With r²SCAN, we obtain for IrPtAgO6 (space group P-31c) a mean Ag on-site force constant of 104 N/m, a mean Pt on-site force constant of 629 N/m, a mean Ir on-site force constant of 647 N/m and a mean O on-site force constant of 218 N/m.